| formula | symmetry | method | hole conductivity effective mass (directional harmonic mean) [m0] |
|---|---|---|---|
| YScGa2O6 | P21/c, no. 14 | DFT-PBE | 1.178 |
| Al3As2Sb | I-4m2, no. 119 | PBE+D3(BJ) | 0.213 |